Task: estimate the r²SCAN+DMFT at 600 K with a fixed double counting result for Dy2Fe14Al3 (R-3m) (remark: 4f levels left out).
Answer: daylight transmittance of a metal's 10 nm film by DMFT 22 %, paramagnet's gap in DMFT's optics 0.0 eV, weight of the conductivity under 0.5 eV by DMFT, as a share of the bands' 90 %, absorption coefficient at 5000 nm by DMFT 25.8 per μm, reflectance at 5000 nm by DMFT 82 % and solar absorptance of a flat surface by DMFT 35.2 %

Q: What does BSE on r²SCAN give for rhombohedral BaCeO3 (R-3c)?
A: The linear dichroism of the O K edge is 0.377 Mb and the depth of the O K edge's first peak under the conduction band by the Bethe-Salpeter equation is 0.9 eV.

Q: What does r2SCAN give for Au₃Si (R-3m) (treated as non-magnetic)?
A: The calculated band gap is 0.0 eV.

Q: What does G0W0@r²SCAN give for TaCo₂Al₅ (I4/mmm)?
A: The lifetime of electrons at 2 eV by G0W0 is 7.9 fs, the inelastic mean free path of electrons at 2 eV by G0W0 is 2.93 nm, the inelastic mean free path of electrons at 5 eV by G0W0 is 1.2 nm, the lifetime of holes at 2 eV by G0W0 is 4.5 fs and the inelastic mean free path of holes at 2 eV by G0W0 is 1.1 nm.

Task: estimate the r2SCAN result for a (10-10)-oriented surface of WC-type MoN.
Answer: surface energy 1.7 J/m2

Q: What does r²SCAN with independent particles and HSE06's gap, where absorption reaches 1 per μm give for Cd₂GeTe₄ (I-4)?
A: The photon energy at which absorption reaches 1 per μm is 1.45 eV.

Q: What does r2SCAN give for Sc4NS3 (Cmmm)?
A: The magnetic moment is 0.0 μB/atom.

Task: estimate the HSE06 result for CuIn₂AsTe₂ (I-4m2).
Answer: complexity factor of the electrons in HSE06 0.8, electron mass in HSE06, in the lightest direction 0.06 mₑ, electron mass in HSE06, in the heaviest direction 0.06 mₑ, least vertical distance from the electrons' band to the next, near its edge, in HSE06 1.36 eV, assured complexity factor of the electrons in HSE06 0.8 and assured density-of-states mass of the electrons in HSE06 0.05 mₑ

Q: What does r2SCAN give for V₈Rh (I4/mmm)?
A: The density is 7.14 g/cm³, the energy above competing phases is 2 meV/atom, the cohesive energy is 4.92 eV/atom and the states at Fermi level is 1.17 per eV per atom.

Task: estimate the Meep, on r²SCAN result for Tm3CS2 (Immm).
Answer: wire-grid extinction ratio at 365 nm 12.4 dB and wire-grid transmittance at 365 nm 72 %

Task: estimate the r²SCAN+rVV10 result for HfAs₂ (Pnma).
Answer: density 9.77 g/cm³, energy above competing phases -36 meV/atom, cohesive energy 5.15 eV/atom and states at Fermi level 0.09 per eV per atom

Task: estimate the HSE06 result for Ba₃Cr₂S₆ (R-3c).
Answer: calculated least direct gap 2.18 eV and calculated band gap with spin-orbit coupling 2.08 eV

Task: estimate the r²SCAN+rVV10 result for Ta₃Te₄Se₂ (C2/m).
Answer: volume 25 Å³/atom

Q: What does r²SCAN+rVV10 give for the (211) surface of CdZnGe2P4 (I-4)?
A: The surface energy is 1.0 J/m2.

Q: What does DD-r²SCANH with spin-orbit coupling give for ThZnAsN (P4/nmm)?
A: The calculated band gap is 1.0 eV.

Q: What does r2SCAN give for Bi₃Te₂S₂ (C2/m)?
A: The volume is 34 Å³/atom.